Q: What does r2SCAN ΔSCF on r2SCAN+rVV10 geometries give for a surface W atom (bonded to H and 10 W; level with the adsorbate-free surface's top heavy atom; one of 4 alike) beside the adsorbed product of the step SiH3* → SiH2* + H* (earlier: SiH4 dissociates at its bond to H) on adsorbate-free W (110) facet (coverage 0.88 per nm²) (remark: its lab check passed, but had no case like this; the product may have lower forms)?
A: The W 4f7/2 BE (vs. E_F, one-point calibration to experiment) is 31.17 eV, the ΔE_B(W 4f7/2) relative to the substrate line is -0.22 eV, the W 4f7/2 XPS shift due to initial-state effects, measured from the substrate's own peak is -0.09 eV and the W 4f7/2 XPS shift due to final-state effects, measured from the substrate's own peak is -0.13 eV.